Simulation summary

| compound | space group | method | nearest-neighbour bond length d(Rh–Br) [angstrom] | nearest-neighbour bond length d(Cd–Br) [angstrom] | nearest-neighbour bond length d(Cs–Br) [angstrom] |
|---|---|---|---|---|---|
| CsCdRhBr6 | #149 | r2SCAN+rVV10 | 2.49 | 2.76 | 3.55 |